Computed values

formula & system & functional & remark & result \\
\hline
polar Pca2₁ phase of Hf0.5Zr0.5O2 with 6.25 cat.% Ti & film orientation (001), 0% biaxial strain, Hf15Zr15Ti2O64 simulation cell, one quasi-random structure & DFT-PBEsol & not checked against measurements & a 5.234 Å; cell parameter b 5.014 Å; unit-cell parameter c 5.042 Å \\
the aqueous conversion of [Zn(H3SiO4)2(H2O)3] (trigonal bipyramidal, singlet, ligand bound by 2 O, protonated at O ×6) to [Zn(H3SiO4)2(H2O)2] (tetrahedral, singlet, ligand bound by 2 O, protonated at O ×6) & balanced by liquid water; ligand, in any protonation state: silicate & LC-ωPBE-D3(BJ)/SMD//B3LYP-D4 with no outer waters & not checked against measurements & standard-state Gibbs free energy change (25 °C) -5.8 kJ mol⁻¹ \\
amorphous form of InGaZnO4 & Zn atom (bonded to 4 O; 3.75 Å from the defect) at an O vacancy holding one H (charge +1; as H on metal; the missing O was bonded to 1 In, 1 Ga and 1 Zn; nearest metals In at 1.9 Å, Ga at 2.3 Å, Zn at 2.4 Å, In at 2.8 Å and In at 3.4 Å) & HSE06 on r2SCAN geometries & such values missed their lab check; a learned potential made the glass & QCC C_Q for Zn-67 18.9 MHz \\
surface-hydroxylated m-HfO2(-111) (2.3 OH_t and 2.3 OH_br per nm²) & C atom (bonded to 3 H and C; one of 6 alike) of intact adsorbed SiH2(NHtBu)2, coverage = 0.76/nm2 & PBEsol ΔSCF on r2SCAN+rVV10 geometries & not checked against measurements & core-level C 1s binding-energy shift (relative to C bonded to 3 H and C in gaseous SiH2(NHtBu)2) -0.78 eV \\
second Si–N cleavage intermediate of Si(NH2)3-NHSi(NH2)3 (SiN_x cluster model) in aqueous medium with H3PO4 as the attacking reagent & 3 further explicit waters, etchant at 1 mol/L, associative path; at this point: adduct & B3LYP-D4/C-PCM & - & Si–N distance to the leaving group 2.019 Å; new Si–O bond length 1.664 Å; angle between the newly bound group and the leaving group at the reaction center 85 ° \\
InF3 (01-12) & reaction In(C2H5)2* + F* + Zn(C2H5)2(g) → In(C2H5)3* + ZnF(C2H5)(g) at a top In atom (originally bonded to 6 F), surface area of 1.17 nm² per cell & RPBE//r2SCAN+rVV10 & not checked against measurements; a ligand is more a radical than an anion; a state may be metastable; electrons also move or pair; its electronic state is in doubt & ligand uptake energy (negative = exothermic) 1.62 eV \\
gas-phase reaction H2O + Si(OCH3)(OSiH3)3 → Si(OH)(OSiH3)3 + CH3OH & second reactant: a molecular model of a methoxy group; surface modeled: silica & transition-state theory with Eckart tunneling on ωB97M-V//ωB97X-D3(BJ) & not checked against measurements & log₁₀ of the second-order rate constant (cm³ molecule⁻¹ s⁻¹) in the infinite-pressure limit at 100 °C -54.5; log₁₀ of the second-order rate constant (cm³ molecule⁻¹ s⁻¹) in the infinite-pressure limit at 200 °C -46.0; log₁₀ of the second-order rate constant (cm³ molecule⁻¹ s⁻¹) in the infinite-pressure limit at 300 °C -40.4; log₁₀ of the second-order rate constant (cm³ molecule⁻¹ s⁻¹) in the infinite-pressure limit at 400 °C -36.5 \\
interstitial H near the interface of amorphous Al2O3 on β-Ga2O3(-201) & 5.3 Å into the amorphous Al2O3 from interface 1, bonded to 1 O at charge +1, bonded to 2 Al at charge -1 & hybrid DFT (HSE06) & one site in one model; one charge is only metastable; this method missed its lab check; includes rebonding & ΔQ (+1/-1) 10.5 amu^½ Å \\
Σ3 (33-1)/(1 1 13)[1-10] asymmetric tilt grain boundary in fcc Rh & - & LAK + Landauer transport & the same calculation in r2SCAN missed its lab check & specific resistance 0.287 fΩ m²; average electron reflection coefficient, incident from the (33-1) grain 39.2 %; average electron reflection coefficient, incident from the (1 1 13) grain 41.4 %; ballistic Landauer conductance per unit area 1.406 ×10¹⁵ S/m² \\
SiI3OCH(CH2N(CH3)2)(CH3) on NiSi2(111) with Si termination & - & rev-vdW-DF2 & this method missed its lab check & adsorption energy E_ads (negative = bound) -1.37 eV; formation energy (against CH4(g), NH3(g), H2O(g), SiH4(g), HI(g) and H2(g)) 0.27 eV \\
Al self-diffusion along the Σ13 (510)[001] symmetric tilt grain boundary in fcc Al & - & DFT (r2SCAN) & this method missed its lab check & diffusion barrier of the Al vacancy along [001] 0.26 eV; diffusion barrier of the Al vacancy along [1-50] 0.89 eV; energy barrier for migration of aluminum self-interstitials parallel to [001] 0.01 eV; energy barrier for migration of aluminum self-interstitials parallel to [1-50] 0.99 eV \\
reaction Co(tmeda)(C2H4)Cl* → Co(tmeda)Cl* + C2H4* on Al/Co-terminated CoAl(110) & tmeda: tetramethylethylenediamine & RPBE//rev-vdW-DF2 & this method puts whole depositions too far uphill; a pose with a barely broken bond is lower & ΔrE for separately adsorbed species -0.82 eV \\